First-principles data

Q: What does DFT (r2SCAN) give for S migration by the vacancy mechanism in alpha-quartz GeO2 [P3121] (path: the lowest for long-range travel along one line, on O's site, paired with a vacancy of O, charge +2) (remark: a rival form or path lies close; depends on the cell's size; it may have changed its form; not checked against measurements)?
A: The migration barrier at +2% biaxial strain in the (001) plane is 2.934 eV.